Relaxed structures from a DFT study of these cases:
- the reaction Ge(hfac)* + Hhfac(g) → Ge(hfac)2* + H* (on O) at a top Ge atom (originally bonded to 5 O) on bare rutile GeO2(110)
- a top Ge atom (originally bonded to 5 O) carrying 1 hfac (the surface has 1 H on its O atoms) on bare rutile GeO2(110)
- a top Ge atom (originally bonded to 5 O) carrying 2 hfac (the surface has 2 H on its O atoms) on bare rutile GeO2(110)

They can include metastable forms and reference structures, such as a clean host or a free molecule. Learned potentials proposed many of the starting structures, and made any amorphous part.

A slab (C10F12Ge64H4O132), relaxed in r2SCAN+rVV10 with the first 96 atoms held:
222
Lattice="13.0533 0 0 -5.9274 10.9367 0 0 0 32.5" pbc="T T F"
O 6.525 0 6
O 9.047 1.367 6
O 11.57 2.734 6
O 1.039 4.101 6
O 3.561 5.469 6
O 6.084 6.836 6
O 8.606 8.203 6
O -1.925 9.57 6
Ge 7.786 0.684 7.066
Ge 10.309 2.051 7.066
Ge -0.222 3.418 7.066
Ge 2.3 4.785 7.066
Ge 4.822 6.152 7.066
Ge 7.345 7.519 7.066
Ge -3.186 8.886 7.066
Ge -0.664 10.253 7.066
O 11.24 0.332 7.162
O 4.332 1.034 7.163
O 0.709 1.699 7.162
O 6.855 2.402 7.163
O 3.231 3.066 7.162
O 9.377 3.769 7.163
O 5.753 4.434 7.162
O -1.154 5.136 7.163
O 8.276 5.801 7.162
O 1.369 6.503 7.163
O -2.255 7.168 7.162
O 3.891 7.87 7.163
O 0.267 8.535 7.162
O 6.414 9.237 7.163
O 2.79 9.902 7.162
O -4.117 10.604 7.163
Ge 13.052 0 7.459
Ge 2.521 1.367 7.459
Ge 5.043 2.734 7.459
Ge 7.566 4.101 7.459
Ge 10.088 5.468 7.459
Ge -0.443 6.835 7.459
Ge 2.079 8.203 7.459
Ge 4.602 9.57 7.459
O 6.525 0 8.44
O 9.047 1.367 8.44
O 11.569 2.734 8.44
O 1.038 4.101 8.44
O 3.561 5.468 8.44
O 6.083 6.835 8.44
O 8.606 8.202 8.44
O -1.925 9.569 8.44
O 13.051 0 9.256
O 2.52 1.367 9.256
O 5.043 2.734 9.256
O 7.565 4.101 9.256
O 10.087 5.468 9.256
O -0.444 6.836 9.256
O 2.079 8.203 9.256
O 4.601 9.57 9.256
Ge 6.524 0 10.282
Ge 9.046 1.367 10.282
Ge 11.569 2.734 10.282
Ge 1.038 4.101 10.282
Ge 3.56 5.468 10.282
Ge 6.083 6.835 10.282
Ge 8.605 8.202 10.282
Ge -1.926 9.569 10.282
O 4.682 0.388 10.39
O 10.889 0.978 10.391
O 7.204 1.756 10.39
O 0.358 2.345 10.391
O 9.727 3.123 10.39
O 2.88 3.713 10.391
O -0.804 4.49 10.39
O 5.403 5.08 10.391
O 1.718 5.857 10.39
O 7.925 6.447 10.391
O 4.241 7.224 10.39
O -2.606 7.814 10.391
O 6.763 8.591 10.39
O -0.083 9.181 10.391
O -3.768 9.958 10.39
O 2.439 10.548 10.391
Ge 1.259 0.683 10.512
Ge 3.781 2.051 10.512
Ge 6.304 3.418 10.512
Ge 8.826 4.785 10.512
Ge -1.705 6.152 10.512
Ge 0.818 7.519 10.512
Ge 3.34 8.886 10.512
Ge 5.862 10.253 10.512
O 13.051 0 11.677
O 2.52 1.367 11.677
O 5.043 2.734 11.677
O 7.565 4.101 11.677
O 10.087 5.468 11.677
O -0.444 6.835 11.677
O 2.079 8.202 11.677
O 4.601 9.569 11.677
O 6.511 0.004 12.249
O 9.047 1.376 12.246
O -1.479 2.746 12.244
O 6.071 6.842 12.218
O 1.059 4.12 12.253
O 3.58 5.486 12.289
O 8.568 8.195 12.281
O -1.954 9.574 12.256
Ge 7.781 0.684 13.405
Ge 10.313 2.06 13.406
Ge -0.207 3.438 13.397
Ge -3.222 8.866 13.427
Ge -0.683 10.247 13.411
O 11.209 0.409 13.537
O 4.361 0.978 13.538
O 0.679 1.758 13.532
O 6.892 2.339 13.546
O 3.209 3.114 13.524
O 9.411 3.711 13.544
O 5.744 4.463 13.534
Ge 2.341 4.807 13.46
O -1.125 5.089 13.539
O 8.247 5.835 13.539
Ge 4.856 6.17 13.493
O -2.291 7.222 13.521
Ge 7.274 7.496 13.486
O 0.222 8.596 13.515
O 2.751 9.98 13.519
Ge -0.009 0.016 13.634
Ge 2.523 1.373 13.618
Ge 5.043 2.74 13.611
Ge 7.563 4.106 13.625
Ge 10.08 5.479 13.605
O 1.397 6.462 13.572
Ge -0.448 6.842 13.639
O 3.889 7.844 13.556
Ge 2.069 8.219 13.638
O 6.435 9.226 13.568
Ge 4.595 9.574 13.62
O -4.103 10.554 13.572
O 6.517 0.001 14.672
O 9.053 1.367 14.667
O -1.477 2.748 14.662
O 1.046 4.089 14.655
O 3.607 5.424 14.745
O 6.051 6.856 14.669
O 8.595 8.165 14.707
O -1.94 9.557 14.676
O -0.011 0.082 15.533
O 2.537 1.395 15.468
O 5.035 2.742 15.465
O 7.591 4.079 15.501
O -2.959 5.502 15.458
O -0.484 6.879 15.489
O 2.006 8.306 15.48
O 4.576 9.627 15.47
H 5.022 7.271 15.96
Ge 9.069 1.356 16.448
Ge -1.464 2.751 16.449
Ge 1.064 4.13 16.445
Ge 6.503 0.009 16.46
O 4.21 7.237 16.549
Ge 8.497 8.191 16.504
Ge -1.959 9.57 16.471
Ge 3.618 5.494 16.637
O 1.73 5.826 16.643
O 4.696 0.35 16.737
Ge 6.263 3.38 16.727
O 2.856 3.762 16.746
O -0.755 4.447 16.738
Ge 8.913 4.818 16.723
Ge 1.323 0.734 16.752
O 10.884 1.05 16.772
O 7.253 1.729 16.757
O 0.348 2.414 16.753
O 9.75 3.072 16.755
Ge 0.819 7.526 16.819
O -2.687 7.885 16.814
Ge 3.325 8.901 16.821
O -0.136 9.255 16.802
O -3.744 9.95 16.772
Ge 5.865 10.182 16.77
O 2.39 10.625 16.792
Ge 3.778 2.072 16.884
Ge -1.684 6.193 16.876
O 6.888 8.711 16.887
O 5.439 5.101 16.96
O 7.915 6.468 16.96
O 2.507 1.378 17.931
O 5.102 2.671 17.916
O 7.563 4.187 17.909
O -2.901 5.385 17.905
O -0.422 6.861 17.936
O 2.096 8.177 17.915
O 4.578 9.63 17.906
O -0.035 0.183 17.98
Ge 6.675 5.788 18.249
O 3.412 5.561 18.6
O 5.752 7.26 18.747
H -5.663 10.554 18.702
O 8.032 6.346 19.545
F 1.124 4.937 19.615
C 3.105 6.255 19.585
O 5.833 4.83 19.722
C 5.104 7.658 19.777
F 6.925 9.175 20.044
C 3.856 7.277 20.192
C 1.821 5.82 20.331
C 8.479 5.574 20.442
F -2.705 7.038 20.441
C 6.511 4.21 20.599
F 1.045 6.861 20.623
C 5.869 8.636 20.676
F 6.152 1.899 20.813
C 7.823 4.465 20.966
F -2.355 4.959 20.957
C -3.218 5.978 21.042
F 4.44 3.194 21.137
H 3.433 7.768 21.057
F 5.104 9.621 21.137
C 5.749 3.079 21.306
F 2.173 5.228 21.489
H 8.295 3.874 21.737
F 6.358 7.958 21.735
F -3.379 6.267 22.349
F 6.014 3.081 22.623

A slab (C10F12Ge64H4O132), relaxed in r2SCAN+rVV10 with the first 96 atoms held:
222
Lattice="13.0533 0 0 -5.9274 10.9367 0 0 0 32.5" pbc="T T F"
O 6.525 0 6
O 9.047 1.367 6
O 11.57 2.734 6
O 1.039 4.101 6
O 3.561 5.469 6
O 6.084 6.836 6
O 8.606 8.203 6
O -1.925 9.57 6
Ge 7.786 0.684 7.066
Ge 10.309 2.051 7.066
Ge -0.222 3.418 7.066
Ge 2.3 4.785 7.066
Ge 4.822 6.152 7.066
Ge 7.345 7.519 7.066
Ge -3.186 8.886 7.066
Ge -0.664 10.253 7.066
O 11.24 0.332 7.162
O 4.332 1.034 7.163
O 0.709 1.699 7.162
O 6.855 2.402 7.163
O 3.231 3.066 7.162
O 9.377 3.769 7.163
O 5.753 4.434 7.162
O -1.154 5.136 7.163
O 8.276 5.801 7.162
O 1.369 6.503 7.163
O -2.255 7.168 7.162
O 3.891 7.87 7.163
O 0.267 8.535 7.162
O 6.414 9.237 7.163
O 2.79 9.902 7.162
O -4.117 10.604 7.163
Ge 13.052 0 7.459
Ge 2.521 1.367 7.459
Ge 5.043 2.734 7.459
Ge 7.566 4.101 7.459
Ge 10.088 5.468 7.459
Ge -0.443 6.835 7.459
Ge 2.079 8.203 7.459
Ge 4.602 9.57 7.459
O 6.525 0 8.44
O 9.047 1.367 8.44
O 11.569 2.734 8.44
O 1.038 4.101 8.44
O 3.561 5.468 8.44
O 6.083 6.835 8.44
O 8.606 8.202 8.44
O -1.925 9.569 8.44
O 13.051 0 9.256
O 2.52 1.367 9.256
O 5.043 2.734 9.256
O 7.565 4.101 9.256
O 10.087 5.468 9.256
O -0.444 6.836 9.256
O 2.079 8.203 9.256
O 4.601 9.57 9.256
Ge 6.524 0 10.282
Ge 9.046 1.367 10.282
Ge 11.569 2.734 10.282
Ge 1.038 4.101 10.282
Ge 3.56 5.468 10.282
Ge 6.083 6.835 10.282
Ge 8.605 8.202 10.282
Ge -1.926 9.569 10.282
O 4.682 0.388 10.39
O 10.889 0.978 10.391
O 7.204 1.756 10.39
O 0.358 2.345 10.391
O 9.727 3.123 10.39
O 2.88 3.713 10.391
O -0.804 4.49 10.39
O 5.403 5.08 10.391
O 1.718 5.857 10.39
O 7.925 6.447 10.391
O 4.241 7.224 10.39
O -2.606 7.814 10.391
O 6.763 8.591 10.39
O -0.083 9.181 10.391
O -3.768 9.958 10.39
O 2.439 10.548 10.391
Ge 1.259 0.683 10.512
Ge 3.781 2.051 10.512
Ge 6.304 3.418 10.512
Ge 8.826 4.785 10.512
Ge -1.705 6.152 10.512
Ge 0.818 7.519 10.512
Ge 3.34 8.886 10.512
Ge 5.862 10.253 10.512
O 13.051 0 11.677
O 2.52 1.367 11.677
O 5.043 2.734 11.677
O 7.565 4.101 11.677
O 10.087 5.468 11.677
O -0.444 6.835 11.677
O 2.079 8.202 11.677
O 4.601 9.569 11.677
O 6.515 0.008 12.248
O 9.046 1.376 12.246
O -1.484 2.747 12.243
O 1.053 4.118 12.251
O 3.562 5.479 12.268
O 6.068 6.842 12.268
O 8.587 8.208 12.263
O -1.947 9.58 12.253
Ge 7.781 0.685 13.41
Ge 10.31 2.06 13.407
Ge -0.212 3.437 13.398
Ge 7.32 7.525 13.445
Ge -3.202 8.878 13.429
Ge -0.675 10.253 13.414
O 11.215 0.403 13.524
O 4.362 0.981 13.535
O 0.679 1.758 13.524
O 6.887 2.348 13.542
O 3.207 3.115 13.515
O 9.405 3.72 13.538
O 5.738 4.483 13.531
Ge 2.326 4.8 13.463
O -1.129 5.09 13.536
O 8.233 5.852 13.534
Ge 4.804 6.152 13.476
O -2.293 7.225 13.511
O 0.22 8.597 13.51
O 2.751 9.971 13.513
Ge -0.006 0.018 13.638
Ge 2.524 1.375 13.618
Ge 5.039 2.743 13.617
Ge 7.561 4.107 13.627
Ge 10.081 5.481 13.606
O 1.392 6.46 13.565
Ge -0.45 6.843 13.642
O 3.904 7.834 13.558
O 6.441 9.207 13.571
Ge 4.589 9.582 13.623
O -4.101 10.553 13.566
Ge 2.066 8.214 13.654
O 6.52 0.004 14.67
O 9.055 1.366 14.662
O -1.482 2.744 14.657
O 1.04 4.085 14.655
O 3.597 5.426 14.725
O 6.082 6.812 14.694
O 8.604 8.165 14.692
O -1.937 9.562 14.674
O -0.012 0.089 15.521
O 2.534 1.401 15.463
O 5.035 2.75 15.462
O 7.586 4.089 15.494
O -2.968 5.504 15.452
O -0.497 6.88 15.486
H 5.683 7.259 15.488
O 1.991 8.298 15.482
O 4.58 9.629 15.456
Ge -1.468 2.75 16.449
Ge 6.515 0.001 16.468
Ge 9.068 1.333 16.453
Ge 1.072 4.135 16.451
Ge 8.509 8.19 16.502
Ge -1.958 9.582 16.474
O 1.704 5.831 16.65
O 4.216 7.229 16.557
O 4.698 0.357 16.729
Ge 1.319 0.74 16.746
O 7.253 1.733 16.748
O 9.746 3.064 16.746
Ge 6.261 3.38 16.734
O 2.867 3.79 16.732
O -0.759 4.444 16.729
Ge 8.91 4.811 16.723
Ge 3.622 5.574 16.656
O 10.887 1.046 16.766
O 0.346 2.415 16.752
Ge 0.808 7.527 16.833
O -2.69 7.889 16.804
O 6.873 8.691 16.795
Ge 3.359 8.792 16.843
O -0.147 9.254 16.797
O -3.748 9.954 16.765
Ge 5.852 10.173 16.754
O 2.393 10.612 16.788
Ge 3.772 2.094 16.883
Ge -1.687 6.188 16.872
O 5.447 5.096 16.967
O 7.917 6.469 16.951
O 2.502 1.387 17.924
O 5.101 2.667 17.919
O 7.569 4.184 17.908
O -2.904 5.381 17.899
O -0.443 6.864 17.939
O 2.053 8.199 17.938
O 4.581 9.626 17.9
O -0.037 0.16 17.959
Ge 6.666 5.785 18.247
O 3.386 5.528 18.636
H -5.676 10.556 18.705
O 5.79 7.281 18.756
O 8.04 6.337 19.536
C 3.108 6.247 19.611
O 5.832 4.831 19.721
F 1.105 4.966 19.685
C 5.112 7.674 19.768
F 6.923 9.206 20.039
C 3.871 7.28 20.188
C 8.481 5.57 20.44
C 1.829 5.842 20.381
F -2.702 7.033 20.44
C 6.509 4.212 20.599
F 1.073 6.899 20.673
C 5.848 8.685 20.658
F 6.134 1.902 20.781
F -2.352 4.951 20.947
C 7.82 4.465 20.968
C -3.214 5.971 21.038
H 3.449 7.784 21.046
F 4.437 3.204 21.149
F 5.072 9.685 21.065
C 5.747 3.077 21.298
F 2.186 5.256 21.54
H 8.288 3.877 21.743
F 6.31 8.044 21.751
F -3.372 6.254 22.346
F 6.029 3.055 22.612
